{"formula": "SiMe3(OMe) adsorbed on bare Mo(110)", "case": "molecular adsorption, coverage 0.89 nm⁻²", "xc": "rev-vdW-DF2", "shortest bond from adsorbate O to surface Mo [Å]": 2.34}